Calculations on substitutional iron on the silicon site in quartz (SiO2) (P3221) (charge +1, spin 3/2, about C2 symmetry, nucleus: O with 2 Si at 1.60 to 1.63 Å, 3.5 Å from the atom with the most spin, mean of 2 alike) with DFT-HSE06 yield a smallest-magnitude principal value of the ¹⁷O hyperfine tensor of -0.56 MHz, a principal component of A(¹⁷O) with the second-largest magnitude of -0.79 MHz, a ¹⁷O HFC principal value Aii (greatest in magnitude) of -1.77 MHz and an A_iso^core(¹⁷O) of 0.11 MHz.
With DFT-HSE06, we obtain for substitutional titanium on the hafnium site in baddeleyite-type HfO2 (charge +1, spin 1/2, about C1 symmetry, nucleus: O with 3 Hf at 2.03 to 2.15 Å, 2.73 Å from the atom with the most spin) a smallest-magnitude principal value of the ¹⁷O hyperfine tensor of -0.03 MHz, a principal component of A(¹⁷O) with the second-largest magnitude of 0.14 MHz, a ¹⁷O HFC principal value Aii (greatest in magnitude) of -20.8 MHz and an A_iso^core(¹⁷O) of 5.75 MHz.
Calculations on Fe on Al's site in alpha-Al2O3 (R-3c) (charge -1, spin 2, about C1 symmetry, nucleus: O with 3 Al at 1.81 to 1.93 Å and 1 Fe at 2.14 Å, 2.14 Å from the atom with the most spin, mean of 3 alike) with DFT-HSE06 yield a smallest-magnitude principal value of the ¹⁷O hyperfine tensor of -7.69 MHz, a principal component of A(¹⁷O) with the second-largest magnitude of -8.24 MHz, a ¹⁷O HFC principal value Aii (greatest in magnitude) of -14.6 MHz and an A_iso^core(¹⁷O) of 1.28 MHz.